{"formula": "hexagonal Y3ZnAl3Sn2", "sg": "P-62m, No. 189", "xc": "r2SCAN", "principal component of the electric field gradient at the aluminum site [×10²¹ V/m²]": 1.01, "η_Q(Al)": 0.16, "magnitude of e²qQ/h at the Al site [MHz]": 3.56, "frequency of the uppermost Al NQR line [MHz]": 1.06, "principal component of the electric field gradient at the tin site [×10²¹ V/m²]": -13.6, "η_Q(Sn)": 0.00}
{"formula": "orthorhombic Sr2CaMg", "sg": "Imm2, No. 44", "xc": "r2SCAN", "principal component of the electric field gradient at the calcium site [×10²¹ V/m²]": 1.03, "η_Q(Ca)": 0.05, "magnitude of e²qQ/h at the Ca site [MHz]": 1.02, "frequency of the uppermost Ca NQR line [MHz]": 0.218, "principal component of the electric field gradient at the magnesium site [×10²¹ V/m²]": -0.43, "η_Q(Mg)": 0.18}
{"formula": "tetragonal Ce2InGe2", "sg": "P4/mbm, No. 127", "xc": "r2SCAN", "principal component of the electric field gradient at the indium site [×10²¹ V/m²]": -10.2, "η_Q(In)": 0.00, "magnitude of e²qQ/h at the In site [MHz]": 190, "frequency of the uppermost In NQR line [MHz]": 31.7, "principal component of the electric field gradient at the germanium site [×10²¹ V/m²]": -11.5, "η_Q(Ge)": 0.05}
{"formula": "cubic AgRuF6", "sg": "F-43m, No. 216", "xc": "r2SCAN", "principal component of the electric field gradient at the fluorine site [×10²¹ V/m²]": 12.3, "η_Q(F)": 0.36}